Calculated properties

crystal & system & functional & remark & result \\
\hline
Si(100)-(2×1), with one OH and one H on each dimer, and every OH on the same side of the row & surface Si atom (bonded to H and 2 Si, and to C of the adsorbate; 1.4 Å below the adsorbate-free surface's top heavy atom) beside reacted NiCp2 (inserted into a surface Si-Si bond), coverage 0.85 per nm² & r2SCAN ΔSCF on r2SCAN+rVV10 geometries & its lab check passed, but had no case like this; the surface is metastable, as it has a lower form; other products may be lower & core-level Si 2p3/2 binding energy (from the vacuum level of the adsorbate-free surface, calibrated to one measured line) 103.91 eV; core-level Si 2p3/2 binding-energy shift (relative to the substrate's own line) 0.34 eV; initial-state part of the Si 2p3/2 shift (relative to the substrate's own line) -0.07 eV; final-state (screening) part of the Si 2p3/2 shift (relative to the substrate's own line) 0.41 eV \\
bare (0001) face of beta-Si3N4 & Si atom (in C4H9Si; bonded to 4 C) of reacted SiMe4 (split into C4H9Si (on Si) and 3 × H (on N)), adsorption density 0.67 nm⁻² & PBEsol ΔSCF on r2SCAN+rVV10 geometries & its lab check passed, but had no case like this; the surface is metastable, as it has a lower form; other products may be lower & core-level Si 2p3/2 binding energy (from the vacuum level of the adsorbate-free surface, calibrated to one measured line) 106.23 eV; core-level Si 2p3/2 binding-energy shift (relative to the substrate's own line) -0.50 eV \\
α-cristobalite SiO2(101) slab with single (Q3) silanols at a coverage of 4.9 nm⁻² & Si atom (in C3H9O4Si; bonded to H and 2 O, and to O of the surface) of the adsorbed product of the step O-SiHMe(OEt)* + O3 → O-SiH(OEt)(OOOMe)* (earlier: SiHMe(OEt)2 binds at O-H and loses OEt as EtOH), adsorption density 0.61 nm⁻² & HSE06 ΔSCF on r2SCAN+rVV10 geometries & its lab check passed, but had no case like this; the product may have lower forms & core-level Si 2p3/2 binding energy (from the vacuum level of the adsorbate-free surface, calibrated to one measured line) 108.14 eV; core-level Si 2p3/2 binding-energy shift (relative to the substrate's own line) -0.55 eV \\
clean (001) face of TiSi2 in the C54 structure & Si atom (in C2H6ClSi; bonded to 2 C and Cl, and to Si of the surface) of reacted SiMe2Cl2 (split into C2H6ClSi (on Si and Ti) and Cl (on Ti)), adsorption density 0.64 nm⁻² & PBEsol ΔSCF on r2SCAN+rVV10 geometries & its lab check passed, but had no case like this; the thin slab distorts; the surface is metastable, as it has a lower form; other products may be lower & core-level Si 2p3/2 binding energy (from the Fermi level, calibrated to one measured line) 100.87 eV; core-level Si 2p3/2 binding-energy shift (relative to the substrate's own line) 1.72 eV \\
Si0.5Ge0.5(100) passivated with OH on the Si end and H on the Ge end of every dimer, switching sides from one dimer to the next in the row & surface Si atom (bonded to O, Si and 2 Ge, and to N of the adsorbate; 1.1 Å below the adsorbate-free surface's top heavy atom) beside intact adsorbed Hf(NMe2)4, adsorption density 0.82 nm⁻² & HSE06 ΔSCF on r2SCAN+rVV10 geometries & its lab check passed, but had no case like this; one random arrangement of the alloy; at best metastable, as a reacted form is lower & core-level Si 2p3/2 binding energy (from the vacuum level of the adsorbate-free surface, calibrated to one measured line) 105.20 eV; core-level Si 2p3/2 binding-energy shift (relative to the substrate's own line) 1.47 eV \\
AlN(0001) with 75% F coverage relative to the top-layer Al sites & Si atom (bonded to 3 C and N) of intact adsorbed SiMe3(NMe2), adsorption density 1.00 nm⁻² & PBEsol ΔSCF on r2SCAN+rVV10 geometries & its lab check passed, but had no case like this; the slab has an unscreened polarization field; the slab's own field lowers the top's lines by roughly 0.55 eV against the substrate's; a bond of the surface opens & core-level Si 2p3/2 binding energy (from the vacuum level of the adsorbate-free surface, calibrated to one measured line) 106.84 eV \\
bare Co(0001) slab & Si atom (in ClHSi; bonded to H and Cl, and to 3 Co of the surface) of reacted SiH3Cl (split into ClH2Si (on Co) and H (on Co)), adsorption density 1.19 nm⁻² & r2SCAN ΔSCF on r2SCAN+rVV10 geometries & its lab check passed, but had no case like this; other products may be lower & core-level Si 2p3/2 binding energy (from the Fermi level, calibrated to one measured line) 100.33 eV \\